Calculated properties

Crystal, Symmetry, System, Method, Remark, E_f [eV]
epsilon-hafnium dihydride, -, "neutral interstitial Hf, 24-atom cell, H-rich growth conditions", DFT (PBEsol), -, 10.75
cubic aluminum fluoride, -, "neutral missing F atom, 32-atom cell, F-rich growth conditions", DFT (PBEsol), -, 6.88
monoclinic Al₃GaSc₄N₈, Pm, "neutral missing Al atom (site 1 of 3), relative to the pure elements, supercell of 32 atoms", RPBE, doubtful: it includes the strain energy of another functional's geometry, 6.69
rhombohedral CuAl, R3̄m, "neutral C in an interstitial position, 32-atom cell, Al-rich growth conditions", PET-MAD-S 1.6 (machine-learned potential), -, 1.78
hexagonal ordered W₀.₅Mo₀.₅Se₂, P6̄m2, "neutral missing Mo atom, in-plane strain: -1.6% biaxial, plane: (0001), cell size: 24 atoms, μi = μi(pure element)", optB88-vdW, -, 4.61
rucklidgeite (Bi₂PbTe₄), R3̄m, "neutral Pb-on-Te antisite defect (3-fold site), relative to the pure elements, supercell of 28 atoms", DFT-LDA, doubtful: it includes the strain energy of another functional's geometry, 1.21
monoclinic HfSn₂GeSi₂N₈, Pm, "neutral missing N atom (site 1 of 8), relative to the pure elements, supercell of 28 atoms", DFT (PBE), doubtful: it includes the strain energy of another functional's geometry, 0.85
trigonal TaSi₄C₅, P3m1, "neutral missing Si atom (site 1 of 4), relative to the pure elements, supercell of 40 atoms", MACE-MPA-0 (machine-learned potential), -, 6.27